Simulation summary

crystal, symmetry, functional, lowest optical phonon at the zone centre (negative if imaginary) [cm⁻¹]
Se2Br, C2/m, r²SCAN+D3(BJ), -59.48